[r2SCAN+SOC] monoclinic SrP₂O₆ (strontium metaphosphate) (space group P2₁/c), electrons in the conduction band: thermopower at room temperature for a doping level of 1e+18 cm⁻³ = -407 μV K⁻¹, thermopower at room temperature for a doping level of 1e+19 cm⁻³ = -216 μV K⁻¹, thermopower at room temperature for a doping level of 1e+20 cm⁻³ = -69 μV K⁻¹
[r2SCAN+SOC] β-Li3TaO4 (space group C2/c), electrons: thermopower at room temperature for a doping level of 1e+18 cm⁻³ = -635 μV K⁻¹, thermopower at room temperature for a doping level of 1e+19 cm⁻³ = -438 μV K⁻¹, thermopower at room temperature for a doping level of 1e+20 cm⁻³ = -254 μV K⁻¹, thermopower at room temperature for a doping level of 1e+21 cm⁻³ = -120 μV K⁻¹
[r2SCAN+SOC] CaCu2O4 (space group Pmna), electrons (remark: The undoped crystal's own electrons and holes change the coefficient by 10 μV/K or more up to 10¹⁸ per cm³ at 900 K, and the second set's often at heavier doping and lower temperature too. Those values hang on the gap, and on giving electrons and holes the same relaxation time. r2SCAN usually makes a gap too narrow. HSE06 gives these bands a gap of 2.52 eV): thermopower at room temperature for a doping level of 1e+18 cm⁻³ = -698 μV K⁻¹, thermopower at room temperature for a doping level of 1e+19 cm⁻³ = -500 μV K⁻¹, thermopower at room temperature for a doping level of 1e+20 cm⁻³ = -305 μV K⁻¹, thermopower at room temperature for a doping level of 1e+21 cm⁻³ = -129 μV K⁻¹
[r2SCAN+SOC] monoclinic Ba₂GeSe₄ (space group P2₁/m), hole-type charge carriers: thermopower at room temperature for a doping level of 1e+18 cm⁻³ = 505 μV K⁻¹, thermopower at room temperature for a doping level of 1e+19 cm⁻³ = 311 μV K⁻¹, thermopower at room temperature for a doping level of 1e+20 cm⁻³ = 140 μV K⁻¹, thermopower at room temperature for a doping level of 1e+21 cm⁻³ = 31 μV K⁻¹
[r2SCAN+SOC] TmAgSn (space group P63mc), electrons (remark: The undoped crystal's own electrons and holes change the coefficient by 10 μV/K or more up to 10²¹ per cm³ at 300 K, up to 10²¹ at 600 K and up to 10²¹ at 900 K, and the second set's often at heavier doping and lower temperature too. Those values hang on the overlap, and on giving electrons and holes the same relaxation time. r2SCAN can close a real gap. In the DFT code and without spin-orbit coupling, HSE06 gives these bands no gap): thermopower at room temperature for a doping level of 1e+18 cm⁻³ = -14 μV K⁻¹, thermopower at room temperature for a doping level of 1e+19 cm⁻³ = -14 μV K⁻¹, thermopower at room temperature for a doping level of 1e+20 cm⁻³ = -13 μV K⁻¹, thermopower at room temperature for a doping level of 1e+21 cm⁻³ = -12 μV K⁻¹
[r2SCAN+SOC] tetragonal HfMgN₂ (space group I4₁/amd), electrons in the conduction band: thermopower at room temperature for a doping level of 1e+18 cm⁻³ = -367 μV K⁻¹, thermopower at room temperature for a doping level of 1e+19 cm⁻³ = -180 μV K⁻¹, thermopower at room temperature for a doping level of 1e+20 cm⁻³ = -52 μV K⁻¹
[HSE06+SOC] rhombohedral InCdSbTe (space group R3m), hole-type charge carriers: thermopower at room temperature for a doping level of 1e+18 cm⁻³ = 327 μV K⁻¹, thermopower at room temperature for a doping level of 1e+19 cm⁻³ = 166 μV K⁻¹, thermopower at room temperature for a doping level of 1e+20 cm⁻³ = 79 μV K⁻¹
[r2SCAN+SOC] L12 TaIr3 (space group Pm-3m), holes (remark: The undoped crystal's own electrons and holes change the coefficient by 10 μV/K or more up to 10²¹ per cm³ at 300 K, up to 10²¹ at 600 K and up to 10²¹ at 900 K, and the second set's often at heavier doping and lower temperature too. Those values, of which some even have their sign reversed, hang on the overlap, and on giving electrons and holes the same relaxation time): thermopower at room temperature for a doping level of 1e+18 cm⁻³ = -1 μV K⁻¹, thermopower at room temperature for a doping level of 1e+19 cm⁻³ = -1 μV K⁻¹, thermopower at room temperature for a doping level of 1e+20 cm⁻³ = -1 μV K⁻¹, thermopower at room temperature for a doping level of 1e+21 cm⁻³ = -1 μV K⁻¹
[DFT-HSE06] KErS2 (space group R-3m), electrons: thermopower at room temperature for a doping level of 1e+18 cm⁻³ = -530 μV K⁻¹, thermopower at room temperature for a doping level of 1e+19 cm⁻³ = -334 μV K⁻¹, thermopower at room temperature for a doping level of 1e+20 cm⁻³ = -152 μV K⁻¹, thermopower at room temperature for a doping level of 1e+21 cm⁻³ = -41 μV K⁻¹
[HSE06+SOC] triclinic Zr₃Y₄O₁₂ (space group P1̄), electrons in the conduction band: thermopower at room temperature for a doping level of 1e+18 cm⁻³ = -581 μV K⁻¹, thermopower at room temperature for a doping level of 1e+19 cm⁻³ = -384 μV K⁻¹, thermopower at room temperature for a doping level of 1e+20 cm⁻³ = -198 μV K⁻¹, thermopower at room temperature for a doping level of 1e+21 cm⁻³ = -70 μV K⁻¹
[HSE06+SOC] beta-silicon nitride, hole-type charge carriers: thermopower at room temperature for a doping level of 1e+18 cm⁻³ = 558 μV K⁻¹, thermopower at room temperature for a doping level of 1e+19 cm⁻³ = 360 μV K⁻¹, thermopower at room temperature for a doping level of 1e+20 cm⁻³ = 175 μV K⁻¹, thermopower at room temperature for a doping level of 1e+21 cm⁻³ = 50 μV K⁻¹
[HSE06+SOC] orthorhombic ScMgYS₄ (space group Imma), hole-type charge carriers: thermopower at room temperature for a doping level of 1e+18 cm⁻³ = 557 μV K⁻¹, thermopower at room temperature for a doping level of 1e+19 cm⁻³ = 362 μV K⁻¹, thermopower at room temperature for a doping level of 1e+20 cm⁻³ = 187 μV K⁻¹, thermopower at room temperature for a doping level of 1e+21 cm⁻³ = 75 μV K⁻¹
[r2SCAN+SOC] half-Heusler MgLiAs, hole-type charge carriers: thermopower at room temperature for a doping level of 1e+18 cm⁻³ = 527 μV K⁻¹, thermopower at room temperature for a doping level of 1e+19 cm⁻³ = 332 μV K⁻¹, thermopower at room temperature for a doping level of 1e+20 cm⁻³ = 160 μV K⁻¹, thermopower at room temperature for a doping level of 1e+21 cm⁻³ = 58 μV K⁻¹
[r2SCAN+SOC] tetragonal Sr₅Sb₃F (space group I4/mcm), electrons in the conduction band (remark: The undoped crystal's own electrons and holes change the coefficient by 10 μV/K or more up to 10¹⁸ per cm³ at 900 K, and the second set's often at heavier doping and lower temperature too. Those values hang on the gap, and on giving electrons and holes the same relaxation time. r2SCAN usually makes a gap too narrow. HSE06 gives these bands a gap of 0.99 eV): thermopower at room temperature for a doping level of 1e+18 cm⁻³ = -498 μV K⁻¹, thermopower at room temperature for a doping level of 1e+19 cm⁻³ = -303 μV K⁻¹, thermopower at room temperature for a doping level of 1e+20 cm⁻³ = -129 μV K⁻¹, thermopower at room temperature for a doping level of 1e+21 cm⁻³ = -36 μV K⁻¹
[r2SCAN+SOC] rhombohedral LuRbS₂ (space group R3̄m), electrons in the conduction band: thermopower at room temperature for a doping level of 1e+18 cm⁻³ = -525 μV K⁻¹, thermopower at room temperature for a doping level of 1e+19 cm⁻³ = -329 μV K⁻¹, thermopower at room temperature for a doping level of 1e+20 cm⁻³ = -148 μV K⁻¹, thermopower at room temperature for a doping level of 1e+21 cm⁻³ = -40 μV K⁻¹
[HSE06+SOC] monoclinic C₁₂H₂₄CaCl₂N₆O₇ (space group C2), electrons in the conduction band: thermopower at room temperature for a doping level of 1e+18 cm⁻³ = -706 μV K⁻¹, thermopower at room temperature for a doping level of 1e+19 cm⁻³ = -508 μV K⁻¹, thermopower at room temperature for a doping level of 1e+20 cm⁻³ = -314 μV K⁻¹, thermopower at room temperature for a doping level of 1e+21 cm⁻³ = -133 μV K⁻¹